At the DFT-r2SCAN level, Ba2ZnAsN in P-1 shows a density of 5.43 g/cm³, an energy relative to competing phases of 67 meV per atom and an E_coh per atom of 3.51 eV/atom.
At the DFT-r2SCAN level, MgBH2F2(BF4) in P1 shows a density of 2.11 g/cm³, an energy relative to competing phases of 74 meV per atom and an E_coh per atom of 4.67 eV/atom.
According to DFT-r2SCAN, Rh2Ir2Pd in I4/mmm, #139 has a density of 16.35 g/cm³, an energy relative to competing phases of 42 meV per atom, an E_coh per atom of 5.83 eV/atom and a total density of states (TDOS) at E_F of 1.29 per eV per atom.
According to DFT-r2SCAN, Ca2SnSe3 in Imm2, #44 has a density of 4.50 g/cm³, an energy relative to competing phases of 38 meV per atom and an E_coh per atom of 4.16 eV/atom.
At the DFT-r2SCAN level, CsOH in Pnma, #62 shows a density of 4.07 g/cm³, an energy relative to competing phases of 22 meV per atom and an E_coh per atom of 3.34 eV/atom.
According to DFT-r2SCAN, D022 VNi3 in I4/mmm, #139 has a density of 8.68 g/cm³, an energy relative to competing phases of -47 meV per atom, an E_coh per atom of 4.88 eV/atom and a total density of states (TDOS) at E_F of 0.55 per eV per atom.
At the DFT-r2SCAN level, MgAuIn in P-62m, #189 shows a density of 9.24 g/cm³, an energy relative to competing phases of 46 meV per atom, an E_coh per atom of 2.92 eV/atom and a total density of states (TDOS) at E_F of 0.31 per eV per atom.
According to DFT-r2SCAN, Zr2CuGa5 in I4/mmm, #139 has a density of 7.55 g/cm³, an energy relative to competing phases of 11 meV per atom, an E_coh per atom of 4.19 eV/atom and a total density of states (TDOS) at E_F of 0.24 per eV per atom.
At the DFT-r2SCAN level, ThFe2Ge2 in I4/mmm, #139 shows a density of 9.21 g/cm³, an energy relative to competing phases of -7 meV per atom, an E_coh per atom of 5.03 eV/atom and a total density of states (TDOS) at E_F of 0.36 per eV per atom.
According to DFT-r2SCAN, MoAs in I41md has a density of 8.76 g/cm³, an energy relative to competing phases of 75 meV per atom, an E_coh per atom of 4.48 eV/atom and a total density of states (TDOS) at E_F of 0.67 per eV per atom.
At the DFT-r2SCAN level, KLiBi2O6 in R3, #146 shows a density of 5.46 g/cm³, an energy relative to competing phases of 29 meV per atom and an E_coh per atom of 3.69 eV/atom.
According to r2SCAN+rVV10, SrRhGa in I4/mmm, #139 has a density of 6.25 g/cm³, an energy relative to competing phases of 99 meV per atom, an E_coh per atom of 4.18 eV/atom and a total density of states (TDOS) at E_F of 0.57 per eV per atom.
At the DFT-r2SCAN level, Ti2Ge3Se in Cmcm, #63 shows a density of 6.55 g/cm³, an energy relative to competing phases of 47 meV per atom, an E_coh per atom of 4.55 eV/atom and a total density of states (TDOS) at E_F of 0.26 per eV per atom.
According to DFT-r2SCAN, Hf5AlGe3 in P63/mcm has a density of 11.43 g/cm³, an energy relative to competing phases of 121 meV per atom, an E_coh per atom of 5.82 eV/atom and a total density of states (TDOS) at E_F of 0.57 per eV per atom.
According to r2SCAN+rVV10, CsTi3Bi2Sb3 in P6_3/mmc, #194 has a density of 6.69 g/cm³, an energy relative to competing phases of 20 meV per atom, an E_coh per atom of 3.72 eV/atom and a total density of states (TDOS) at E_F of 0.50 per eV per atom.
At the DFT-PBEsol level, PdAg10Sb in C2/m, #12 shows a density of 10.59 g/cm³ and a total density of states (TDOS) at E_F of 0.31 per eV per atom.
At the DFT-r2SCAN level, MgRhF5 in C2/c, #15 shows a density of 4.33 g/cm³ and an E_coh per atom of 4.23 eV/atom.
At the DFT-r2SCAN level, monoclinic Li2SnO3 in C2/c, #15 shows a density of 5.03 g/cm³, an energy relative to competing phases of -48 meV per atom and an E_coh per atom of 4.53 eV/atom. In the lab, it shows a density of 4.98 g/cm³ (β, single crystal, X-ray density, X-ray diffraction).
According to r2SCAN+rVV10, PtIrCl8 in C222, #21 has a density of 4.70 g/cm³, an energy relative to competing phases of 4 meV per atom and an E_coh per atom of 3.07 eV/atom.
According to r2SCAN+U, CrVO5 in Pmn21 has a density of 3.34 g/cm³.
At the r2SCAN+rVV10 level, ZrSeS in C2/m, #12 shows a density of 3.75 g/cm³ and an E_coh per atom of 5.54 eV/atom.
At the vdW-DF-cx level, HoSe3 in Cmcm, #63 shows a density of 7.43 g/cm³, an energy relative to competing phases of -12 meV per atom and a total density of states (TDOS) at E_F of 0.19 per eV per atom.
According to DFT-r2SCAN, K2PdO2 in Immm has a density of 4.48 g/cm³, an energy relative to competing phases of -75 meV per atom and an E_coh per atom of 3.48 eV/atom. Experiment gives K2PdO2 (Immm) a density of 4.436 g/cm³ (X-ray density, X-ray diffraction).
According to DFT-r2SCAN, NaSbAsF7 in P1, #1 has a density of 3.67 g/cm³, an energy relative to competing phases of 20 meV per atom and an E_coh per atom of 3.77 eV/atom.